With r²SCAN+rVV10, we obtain for an unsupported 8-cation-layer ZrO₂ (1̄01) slab cleaved from the monoclinic P21/c phase (double-sided H₂O adsorption, 5 per side per 35 Å² cell) (remark: not checked against measurements) an average Bader charge per cation in cation layer 1 from each surface, both sides averaged of 2.67 e, an average Bader charge per cation in cation layer 2 from each surface, both sides averaged of 2.68 e, an average Bader charge per cation in cation layer 3 from each surface, both sides averaged of 2.67 e and an average Bader charge per cation in cation layer 4 from each surface, both sides averaged of 2.67 e.